VFe4Ni3 (Immm) | r²SCAN | electronic DOS at the Fermi energy: 0.48 per eV per atom